The etch step (*O)3SiCl + HF(g) → (*O)3SiF + HCl(g) (HF replacing Cl) on α-cristobalite SiO<sub>2</sub>(101) with a surface Cl concentration of 4.9 × 10¹⁴ atoms/cm² (cell area 1.63 nm²) was studied in HSE06-D3(BJ)//r²SCAN+rVV10 (remark: not checked against measurements), where its adsorption energy before reaction (negative if bound) equals -0.18 eV, its reaction energy (from the separated reactants to the separated products) equals -0.42 eV, its reaction energy (from the separated reactants to the adsorbed products, before desorption) equals -0.62 eV and its desorption energy of the gaseous product equals 0.21 eV.
The reaction O-H* + MoO2Cl2 → O-MoO2Cl* + HCl (first ligand exchange) on Si(100) (2×1) dimer surface, one OH and one H per dimer, OH on the same-side atom of successive dimers (1.18 nm² supercell) was studied in rev-vdW-DF2//r²SCAN+rVV10 (remark: not checked against measurements), where its adsorption energy before reaction (negative if bound) equals -0.83 eV, its reaction energy (from the separated reactants to the separated products) equals -0.16 eV, its reaction energy (from the separated reactants to the adsorbed products, before desorption) equals -0.25 eV and its desorption energy of the gaseous product equals 0.09 eV.